Computed values

crystal & space group & theory & remark & magnetic moment [μB per atom] \\
\hline
Na$_{6}$NbPS$_{8}$ & F-43m & r2SCAN meta-GGA & - & 0.00 \\
Zn$_{2}$NBr & Pna2$_{1}$ & HSE06 hybrid DFT & - & 0.00 \\
MnFeO3 & Pna21 & r²SCAN+U & - & 0.00 \\
Rb$_{2}$CuSb & C2/m & HSEsol & - & 0.00 \\
TlSe-type In$_{0.5}$Ga$_{0.5}$Te & - & r2SCAN meta-GGA & - & 0.00 \\
MgNbS$_{2}$Cl & P3m1 & r²SCAN+rVV10 & - & 0.00 \\
TlCdO$_{2}$Br & P2$_{1}$/m & r²SCANh & - & 0.00 \\
La3Mn3Fe2O12 & P1 & r2SCAN meta-GGA & - & 0.60 \\
LuPdTl & P-62m & DFT (PBE) & - & 0.00 \\
Ti2RuAl & Fm-3m & r2SCAN meta-GGA & the magnetic order is undecided & 0.06 \\
ordered AuI$_{0.5}$Cl$_{0.5}$ & I4$_{1}$md & rev-vdW-DF2 & - & 0.00 \\
NiTa$_{2}$Te$_{2}$ & P2/m & DFT (PBE) & - & 0.00 \\
Cs$_{2}$Rb$_{3}$K$_{4}$As$_{3}$ & P-3m1 & r²SCAN+rVV10 & - & 0.00 \\
niobium oxydichloride & P2$_{1}$/c & r²SCAN+rVV10 & - & 0.00 \\
NiTa2Se2S3 & C2/m & r²SCAN+rVV10 & - & 0.00 \\
Pb$_{3}$IF$_{5}$ & P-6m2 & DFT (PBE) & - & 0.00 \\
Eu$_{3}$IF$_{5}$ & P-6m2 & r²SCAN+rVV10 & - & 2.33 \\
Li$_{9}$Mn$_{2}$P$_{4}$Cl & I4/m & r²SCAN+rVV10 & - & 0.00 \\
arsenolite (arsenic(III) oxide) & - & r²SCAN+rVV10 & - & 0.00 \\
CaZnGe & Pnma & HSE06 hybrid DFT & - & 0.00 \\
β-nickel monosulfide & - & DFT (PBE) & - & 0.00 \\
BaCuTe$_{2}$ & P2$_{1}$/c & r²SCAN+rVV10 & - & 0.00 \\
AgFeOBr$_{2}$ & Pca2$_{1}$ & r²SCAN+U+rVV10 & - & 0.00 \\
RaSrTh$_{2}$O$_{6}$ & R3 & r2SCAN meta-GGA & - & 0.00 \\